| formula | symmetry | system | functional | remark | result |
|---|---|---|---|---|---|
| ordered In0.25Ga0.75Se | P3m1 | Sn replacing In (site 2 of 2), 1 out of 6 | PBE+D3(BJ) | - | a-axis length 3.843 Å; lattice parameter c 32.14 Å; ⟨dNN⟩ (dopant site, 4-fold coordination) 2.698 Å; relative variation of the volume per atom 0.310 % |
| ordered In0.8Al0.2P0.8As0.2 | Cm | neutral antisite P on the In sublattice (site 4 of 4), supercell size: 30 atoms | PBEsol | - | mean radial displacement of the defect's first coordination shell (positive outward) -0.084 Å; greatest distance moved by any host atom 0.154 Å |
| ScGe2SbTe5 | P3m1 | Ga replacing Ge (site 2 of 2), 1 out of 8 | MACE-MPA-0 (machine-learned potential) | doubtful: it includes the strain energy of another functional's geometry | energy of substitution -0.3 eV |
| ZnSiSb2 | R3m | Ge replacing Si, 1 out of 13 | PBEsol | - | energy of substitution -0.2 eV |